Calculated properties

## scheelite SrWO4 (space group I4_1/a), point defect Lu(Sr), 10% Lu
MS-PBEl results
remark: doubtful: differences from other cells or methods may come from unequal k-meshes, smearings or other settings
max. atomic spin moment ms: 0.135 Bohr magnetons